Within a collision-limit estimate on PBE0-D3(BJ), the gas-phase reaction AgEt → Ag + Et (remark: not checked against measurements) is found to have a log10(k∞,max/s⁻¹) at 200 °C of 0.3, a log10(k∞,max/s⁻¹) at 300 °C of 3.1 and a log10(k∞,max/s⁻¹) at 400 °C of 5.1.
Within r2SCAN+rVV10, an unsupported (001) nanosheet comprising 12 cationic layers of orthorhombic Pca21-Hf0.5Zr0.5O2 (polarization along c, alternating Hf and Zr planes, 1×2 supercell, 1 O²⁻ moved from the negative to the positive surface per 53 Å² cell) (remark: the same calculation in HSE06 missed its lab check; the k-mesh can miss a band edge) is found to have an ionization energy from the bulk VBM at the positive polar surface of 7.58 eV and an IP (bulk VBM, P⁻ surface) of 7.75 eV.
CH3 adsorbed on Ir(211) was studied in rev-vdW-DF2 (remark: this method missed its lab check on binding energies), where its Gibbs free energy change on adsorption (harmonic) at 200 °C and 10 Pa equals -1.49 eV, its Gibbs free energy change on adsorption (harmonic) at 300 °C and 10 Pa equals -1.25 eV and its Gibbs free energy change on adsorption (harmonic) at 400 °C and 10 Pa equals -1.01 eV.
an O vacancy near the interface of SiO2 on the polar faces of GaN (1.8 Å into the amorphous SiO2 from interface 2, the N face, (000-1), of GaN against SiO2, at a site bonded to 1 Ga + 1 Si, Fermi level at the VBM of GaN, against O2 molecules) was studied in HISS (remark: one site in one model; the defect moves or rebonds away from this site; not converged with the cell's size; not checked against measurements), where its ΔHf (q = +2) equals -0.41 eV and its ΔHf (q = +1) equals 2.66 eV.
Within HISS, a-InGaZnO (In:Ga:Zn = 3:1:2) with one O atom replaced by N (3-fold O site, pre-defect distances 1.93/1.94 Å to Zn and 2.05 Å to In) (remark: a learned potential made the glass; not checked against measurements, and a related check on crystals missed; a single hole may be bound too weakly; one site in one model) is found to have a U_eff of 1.14 eV.
Aluminum atoms randomly occupying scandium lattice sites in scandium trialuminide (Pm-3m) (c = 5.8/100 per lattice site, or 23% relative to Sc sites only) was studied in DFT (PBEsol), where its g(EF), electronic density of states per atom at the Fermi level equals 0.40 states/(eV atom).
gaseous HfH2F (name: fluorodihydridohafnium) was studied in CCSD(T)//ωB97X-D3(BJ) (remark: not checked against measurements; spin-contaminated), where its vertical electron detachment energy of the anion equals 0.86 eV.
the elementary step MoOF4* + * → MoOF3* + F* on Mo(110) was studied in rev-vdW-DF2 (remark: this method puts whole depositions too far uphill), where its reaction energy for separately adsorbed reactants and products equals -0.59 eV.
An O atom (bonded to 1 In, 1 Ga and 2 Zn; 3.14 Å from the defect) at an O vacancy holding two H (charge +2; as one H on metal and a hydroxyl; the missing O was bonded to 1 In, 1 Ga and 2 Zn; nearest metals Ga at 1.8 Å, Zn at 2.1 Å, In at 2.3 Å, Zn at 2.5 Å and Zn at 3.3 Å) in amorphous InGaZnO4 generated with a cooling rate of 270 K/ps was studied in DFT (r2SCAN) (remark: not checked against measurements; a learned potential made the glass; without the cell's charged background, about 0.2 eV higher per unit of positive charge; with the core hole its sign may differ), where its initial-state oxygen 1s core-electron binding energy minus its mean value in the film without defects equals 0.48 eV and its initial-state oxygen 1s core-electron binding energy minus that of the same atom without the defect equals 0.14 eV.
Within r2SCAN+rVV10, a 5-atom W cluster on bare MgO(100) (lowest flat-lying form) (remark: the flat form isn't level) is found to have a shortest intracluster W–W distance of 2.30 angstrom, a d_min(O_surf) of 2.11 angstrom, a Q_Bader of the cluster of -0.37 e, a cluster net spin magnetic moment from Hirshfeld analysis of 1.8 Bohr magnetons and a cluster adhesion energy referenced to the unrelaxed gas-phase cluster in its supported shape (positive means bound) of 5.23 eV.
Within r2SCAN on HSE06 geometries, an oxygen divacancy (V_{O}–V_{O}) in hexagonal lanthanum oxide (charge -2, spin 1, on the O site with 6 La at a mean 2.73 Å and the O site with 4 La at a mean 2.39 Å, about Cs symmetry, nucleus: La with 6 O at 2.41 to 3.05 Å, with the most spin) (remark: hardly checked against measurements for such a metal; the orbital term is left out, and may be large; the isotropic part lacks core polarization) is found to have an isotropic hyperfine constant a_iso of ¹³⁹La of 227 MHz and an anisotropic ¹³⁹La hyperfine coupling constant b (A∥ = a + 2b) of 9.45 MHz.
gaseous AlMe2(NiPr2) (name: (diisopropylamido)dimethylaluminium) was studied in ωB97M-V without VV10//ωB97X-D3(BJ), where its permanent electric dipole moment equals 0.58 D.
La-Nb co-doped m-ZrO2 (P21/c), 12.5 cat% La and 12.5 cat% Nb (unstressed, disorder represented by a single Zr24La4Nb4O64 quasirandom cell) was studied in DFT (r2SCAN) (remark: not checked against measurements; the monoclinic phase is strongly distorted), where its orientationally averaged ε∞ equals 4.94.
A free-standing (100) nanofilm (thickness 0.64 nm) of titanium nitride (Fm-3m) (slab of 3 atomic layers, ordered O adlayer (5.6 atoms/nm²) on the top surface, 300 K, transport along [011]) was studied in DFT (r2SCAN) (remark: not checked against measurements; partly reconstructed from the ideal cut), where its width-normalised ballistic conductance for a chemical potential shift of -0.2 eV equals 5.75 G₀/nm, its width-normalised ballistic conductance for a chemical potential shift of -0.1 eV equals 6.12 G₀/nm, its width-normalised ballistic conductance for a chemical potential shift of +0.1 eV equals 6.36 G₀/nm and its width-normalised ballistic conductance for a chemical potential shift of +0.2 eV equals 6.61 G₀/nm.
Within r2SCAN+rVV10, Mo(CO)6 adsorbed on amorphous HfO2 with 6.7 OH per nm² (coverage 0.84 per nm², intact) (remark: one small patch, and a learned potential made the glass) is found to have a smallest H-acceptor separation among surface-donated O-H···O hydrogen bonds of 2.14 angstrom and a largest change in Mo-C bond length on adsorption of 0.016 angstrom.
an isolated pair of neutral Zn and Xe atoms (lowest electronic state found) was studied in scalar-relativistic r2SCAN, where its highest occupied orbital eigenvalue εH at 1.3 Å equals -3.39 eV, its highest occupied orbital eigenvalue εH at 1.4 Å equals -3.45 eV, its highest occupied orbital eigenvalue εH at 1.5 Å equals -3.50 eV, its highest occupied orbital eigenvalue εH at 1.6 Å equals -3.57 eV, its highest occupied orbital eigenvalue εH at 1.8 Å equals -3.75 eV and its highest occupied orbital eigenvalue εH at 2 Å equals -4.01 eV.
The reaction O-Si(SiCl3)Cl2* + H2O → O-Si(SiCl3)Cl(OH)* + HCl (co-reactant's ligand exchange; following O-H* + Si2Cl6 → O-Si(SiCl3)Cl2* + HCl; the grafted Si is bonded to one O of the surface; SiCl3 = trichlorosilyl) on OH-terminated amorphous SiO2 (4.1 OH/nm²) (in-plane supercell area 1.45 nm²) was studied in ωB97M-V//r2SCAN+rVV10 with a CCSD(T) cluster correction (remark: r2SCAN+rVV10 missed its lab check on barriers; a higher saddle may lie on the way; one patch of a glass that a learned potential made), where its transition-state energy relative to the adsorbed state equals 0.76 eV, its ΔETS with reactants at infinite separation as reference equals 0.27 eV and its energy barrier of the reverse surface reaction, from adsorbed products equals 0.76 eV.
Within binary-encounter-Bethe (BEB) theory on Hartree-Fock orbitals with an ωB97M-V threshold, gaseous GaMe(SH) (name: methyl(sulfanyl)gallium) (remark: not checked against measurements) is found to have a total electron ionization cross section at 50 eV of 10.1 Å², a total electron ionization cross section at 70 eV of 10.3 Å², a total electron ionization cross section at 100 eV of 9.78 Å², a total electron ionization cross section at 200 eV of 7.59 Å², a total electron ionization cross section at 500 eV of 4.51 Å² and a total electron ionization cross section at 1000 eV of 2.78 Å².
An In atom (bonded to 5 O; 3.89 Å from the defect) at an O vacancy holding one H (charge +1; as H on metal; the missing O was bonded to 2 In and 1 Ga; nearest metals In at 1.8 Å, In at 2.0 Å, Ga at 2.8 Å, In at 3.6 Å and Ga at 3.7 Å) in amorphous oxide of In and Ga in the atomic ratio 1:1 was studied in HSE06 on r2SCAN geometries (remark: such values missed their lab check, which had only other elements; a learned potential made the glass; includes a lasting rearrangement of the glass; the sign means little, as η is near 1), where its quadrupole coupling constant C_Q of ¹¹⁵In equals 224 MHz.
Within r2SCAN+rVV10, wurtzite-type GaN with beryllium substituted on 12.5% and hafnium on 12.5% of the cation sites (unstressed, disorder represented by a single Ga36Be6Hf6N48 quasirandom cell) (remark: this method missed its lab check) is found to have an optical dielectric constant normal to the c-axis of 5.64 and a high-frequency dielectric constant parallel to the c axis of 5.86.
1/2[1-11](110) slip in ruthenium aluminide (Pm-3m) (biaxially compressed by 2% in the plane) was studied in DFT (r2SCAN) (remark: not checked against measurements; this method probably overstates the magnetism), where its unstable stacking fault energy γ_usf with in-plane relaxation also allowed equals 985 mJ/m² and its u_max/u_slip on the γ-line, relaxed both normal to the plane and sideways equals 0.43.
O3 adsorbed on Ru(0001) precovered with 0.6 cymene per nm² (1.59 nm² cell, cymene: p-cymene) was studied in rev-vdW-DF2 (remark: this method missed its lab check on clean surfaces; includes a transfer of charge that depends on the cell, and is probably overstated; an adsorbed state may be short-lived; only a state on top of the layer, and a chemisorbed one may have been missed; it may split as it lands), where its Ead (negative = bound) equals -0.72 eV.
Within ωB97M-V//PBE0-D3(BJ), the gas-phase reaction Ir(iPr-amd)3 + H2O → Ir(OH)(iPr-amd)2 + HiPr-amd (iPr-amd: N,N'-diisopropylacetamidinato) (remark: not checked against measurements) is found to have a reaction enthalpy ΔHr at T = 298 K of 131.1 kJ/mol, a reaction Gibbs free energy at 298 K and 1 bar of 106 kJ/mol, a reaction Gibbs free energy at 500 K and 1 bar of 89 kJ/mol and a reaction Gibbs free energy at 700 K and 1 bar of 73 kJ/mol.
a pair of neutral H and Y atoms in vacuum (lowest-energy state found, classical scattering from the repulsive branch, as a function of c.m. collision energy) was studied in scalar-relativistic PBE0 (remark: not checked against measurements), where its MTCS at 100 eV equals 1.11 Å², its MTCS at 300 eV equals 0.492 Å², its MTCS at 1000 eV equals 0.161 Å² and its MTCS at 3000 eV equals 0.0506 Å².